Calculated properties

## SnSi3 (P3m1), on the lattice of GeSi3
CHGNet 0.3.0 (machine-learned potential) results
remark: without LO-TO splitting
top optical phonon: 445 cm-1

## ZrN (P63/mmc)
WC results
remark: doubtful
mean Fermi velocity: 5.847 10⁵ m/s